{"compound": "clean TiN(100) vs. a-SiO2 with 4.1 OH/nm²", "system": "initial uptake of Co(CO)3(NO) with no inhibitor, 10 Pa precursor partial pressure", "method": "transition-state theory on r2SCAN+rVV10 (no better than guessing on published processes)", "remark": "this method missed its lab check on sticking probabilities; first steps on ideal surfaces, not a film's selectivity; one patch of a glass that a learned potential made; the slab has a lower form; this approach missed its lab check on selectivity; uptake on TiN(100) may be too high", "log₁₀ of the uptake-rate ratio of TiN(100) to SiO2 at 150 °C": 14.7, "log₁₀ of the uptake-rate ratio of TiN(100) to SiO2 at 250 °C": 12.6, "log₁₀ of the uptake-rate ratio of TiN(100) to SiO2 at 350 °C": 11.0}